Simulation summary

Task: estimate the r²SCAN+D4 result for BiCl3 (bismuth chloride) (space group Cmcm).
Answer: formation energy per atom -1.20 eV atom⁻¹
Experiment gives BiCl3 (phase not stated) a formation enthalpy of -379.1 kJ/mol (298 K).

Q: What does r²SCAN+rVV10 give for BiAlO3 (space group Cm)?
A: The mass per unit volume is 8.07 g/cm3, the energy relative to competing phases is 36 meV atom⁻¹ and the cohesive energy is 5.29 eV atom⁻¹.
Experimentally, BiAlO3 (perovskite, R3c) has a density of 8.201 g/cm³ (from unit-cell volume).

Q: What does r²SCAN give for Ni4AlSi (nickel aluminum silicide) (space group Pmc21)?
A: The mass per unit volume is 7.36 g/cm3, the energy relative to competing phases is -5 meV atom⁻¹, the cohesive energy is 5.01 eV atom⁻¹ and the density of states at the Fermi level is 0.34 per eV per atom.

Task: estimate the r²SCAN+U result for Ba2Fe4Cr2O11 (space group R32).
Answer: highest magnetic moment on any atom 3.72 Bohr magnetons, spontaneous magnetization 0.00 T and energy advantage of parallel spin alignment over the best alternative arrangement -252 meV per magnetic atom